| Compound | Case | Method | Remark | Result |
|---|---|---|---|---|
| In-doped rocksalt Al0.75Sc0.25N with 4.17% of the cation sites substituted | 0 GPa, Al34Sc12In2N48 quasirandom supercell, single configuration | PBEsol | not checked against measurements | unit-cell edge length a 4.201 Å |
| am-HfO2 with 6.7 F per nm² of surface | ligand transfer F* + AlCl(CH3)2 → Cl* + AlF(CH3)2, which hands Cl to a top Hf atom (originally bonded to 5 F and 1 O), 1.19 nm² supercell | rev-vdW-DF2//r2SCAN+rVV10 | not checked against measurements; one patch of a glass that a learned potential made; the surface is metastable, as it has a lower form | E_ads of the reactant prior to reaction (more negative = stronger binding) -1.63 eV; overall reaction energy, separated reactants to separated products 0.02 eV; reaction energy before product desorption, relative to the separated reactants -1.57 eV; desorption energy of the gaseous reaction product 1.59 eV |
| non-crystalline In–Ga–Zn oxide with [In]:[Ga]:[Zn] = 1:4:1 | Ga atom (neighbours O at 1.84, 1.85, 1.86 and 1.90 Å; nearest metal Ga at 3.13 Å; 3.4 Å from the defect) at interstitial H (charge 0; as a hydroxyl; nearest metals Ga at 2.1 Å, Ga at 2.4 Å, Zn at 2.4 Å, Ga at 2.6 Å and Ga at 3.3 Å) | LAK on r2SCAN geometries | not checked against measurements; a learned potential made the glass; it may ionize in a larger cell; the isotropic part lacks core polarization; this form is never the stable one in HSE06 | isotropic hyperfine parameter for ⁶⁹Ga 34.5 MHz; ⁶⁹Ga principal HFCC (smallest in magnitude) 33.7 MHz; principal ⁶⁹Ga hyperfine coupling constant of intermediate magnitude 34.2 MHz; largest-magnitude principal component of the gallium-69 hyperfine interaction 35.7 MHz |
| Ru atom dissolved interstitially in amorphous HfO2 | charge state q = +2, arithmetic mean over cells | DD-PBE0 on r2SCAN geometries | not checked against measurements; a learned potential made the glass; a lower path may be missing; a saddle is unconfirmed; an electronic state is unsure | migration barrier over 10 Å from the lowest-energy site 3.56 eV |
| SrTiO3 (amorphous) | reaction Ti-O + H2O → Ti-OH + H-O of one molecule with one Ti-O bond, at one 1.8 Å bond picked for a low transition state, with the attacked Ti bonded to 5 O, and the leaving O to 1 Ti and 3 Sr at angles of 100°, 100° and 106° to the bond, in the product | r2SCAN+rVV10 | a learned potential made the glass; other bonds change too; the attacked bond doesn't fully break | Bader charge on the attacked Ti atom 2.31 e; partial charge (Bader) on the leaving O -1.33 e; net Bader charge on the reacting molecule's O -1.34 e; Bader charge q(H) of the transferred atom 0.59 e |
| Langmuir–Hinshelwood step cyclo[C(CH2)CHCHCHCH](a) + O(a) → cyclo[C(CH)CHCHCHCH](a) + OH(a) over Ru(0001) | - | harmonic transition-state theory on RPBE//rev-vdW-DF2 | - | lg(k_f/s⁻¹) at 200 °C, site-normalised, unit coverages -5.1; lg(k_f/s⁻¹) at 300 °C, site-normalised, unit coverages -1.9; lg(k_f/s⁻¹) at 400 °C, site-normalised, unit coverages 0.3; 300 °C reverse rate constant per site at unit coverages, log10(k/s⁻¹) 5.7 |
| substitutional C at the Si site 5.0 Å below the Ni/Si-terminated NiSi(010) surface | indices refer to a cell with b < a < c | r2SCAN+rVV10 on rescaled rev-vdW-DF2 geometries | the same calculation in rev-vdW-DF2 missed its lab check on pure metals | substitution energy E_subst with CH4 gas minus 2 H2 as the C source and solid Si as the Si sink 4.39 eV |
| bare (100) face of TiN | reaction [C2F3O2]* + MoCl5 → Cl* + [C2F3O2]MoCl4* at a full inhibitor layer of CF3COOH (bound by CF3COOH → C2O2F3* + ½ H2; 5.6 per nm²), less one molecule per cell,, surface cell area 1.78 nm² | rev-vdW-DF2//r2SCAN+rVV10 | not checked against measurements; from a constrained structure, not a true saddle | TS energy relative to separated reactants 1.90 eV; reaction barrier from the adsorbed state 2.26 eV |